Computed values

Crystal  Symmetry  Method  Heat of formation [eV/atom]
orthorhombic BaV2O5(SeO3)  Pnma, #62  SCAN  -2.37